DFT results

PW91 run on rhombohedral Ta₃Co₈Al [R3m] (remark: doubtful: the result may have an error that comes from the set-up or the analysis) finished: net magnetization = 0.15 Bohr magnetons per atom
PBE+D3(BJ) run on trigonal Sn₂SSe₃ [P3̄m1] finished: theoretical min. direct gap = 0.876 eV